| Compound | Space group | Functional | Result |
|---|---|---|---|
| CuV5O12 | #5 | r2SCAN+U | relative volume change on filling with lithium -0.3 %; average open-circuit voltage (OCV) for Li insertion 2.73 V; ΔE vs. competing phases (Li-filled host) 57 meV/atom; incorporated Li content x (atoms/f.u.) 1; average binding energy per Li atom in the voids 2.73 eV |
| Na2Ni7O14 | #2 | r2SCAN+U | relative volume change on filling with lithium -3.9 %; average open-circuit voltage (OCV) for Li insertion 3.94 V; ΔE vs. competing phases (Li-filled host) 32 meV/atom; incorporated Li content x (atoms/f.u.) 1; average binding energy per Li atom in the voids 3.94 eV |
| V9O22 | P-1 | r2SCAN+U | relative volume change on filling with lithium -0.1 %; average open-circuit voltage (OCV) for Li insertion 4.00 V; ΔE vs. competing phases (Li-filled host) 24 meV/atom; incorporated Li content x (atoms/f.u.) 0.5; average binding energy per Li atom in the voids 4.00 eV; Li insertion capacity 16 mAh/g |
| CuV2O6 | P-1 | r2SCAN+U | relative volume change on filling with lithium 6.3 %; average open-circuit voltage (OCV) for Li insertion 3.09 V; ΔE vs. competing phases (Li-filled host) 31 meV/atom; incorporated Li content x (atoms/f.u.) 1; average binding energy per Li atom in the voids 3.09 eV |